Simulation summary

Fe2AgAl3 (No. 123) | PBEsol+SOC | D(E) averaged from about 0.4 eV below to about 0.4 eV above EF 0.796 states/eV per atom | maximum local spin moment 0.408 Bohr magnetons | largest single-atom μ_orb (magnitude) 0.023 Bohr magnetons
Li2CdIn (F-43m), on the lattice of Li2IrIn | r²SCAN | electron-phonon coupling parameter 0.269 | electronic mean free path ℓ at 300 K 23.43 nm
Fr2Na3BrCl4 (Cm) | r²SCAN | theoretical bandgap energy 4.97 eV
Fe3Ni4Ga (No. 123) | PBEsol+DMFT | largest paramagnetic-state d-shell local moment at long times 2.375 Bohr magnetons | highest instantaneous on-site magnetic moment of the d electrons 2.660 Bohr magnetons
ZnHgO2 (C2/c), -1.5% biaxial strain in the (001) plane | optPBE-vdW | theoretical bandgap energy 0.74 eV
SnC (No. 156) | r²SCAN+D3(BJ)-ATM | theoretical minimum direct energy gap 1.048 eV
TlAlPAs (No. 160), same cell size and shape as InAlPAs | HSE | theoretical bandgap energy 0.88 eV
pseudowollastonite-type SrSiO3, +3.6% biaxial (001) strain at constant perpendicular cell length | GGA-PBEsol (remark: doubtful: two programs disagree under PBEsol) | strain energy Es 17.06 meV per atom